oxygen vacancy (V_O) in the vicinity of the HfSiO4/Si(001) interface, 0.8 Å into the amorphous HfSiO4 from interface 1, the upper (001) face of Si against HfSiO4, at a site bonded to 2 Si; HSE06 (remark: one site in one model; one charge is only metastable; a nearby site is lower; a lower state of another sort isn't counted; a lower structure may be missing; this method missed its lab check); defect level for the vertical transition from charge +2 to +1, measured from the silicon valence band edge 0.46 eV; lattice relaxation energy following the vertical +2 → +1 transition 0.48 eV; 1D configuration coordinate offset ΔQ, charge states +2/+1 3.4 amu^½ Å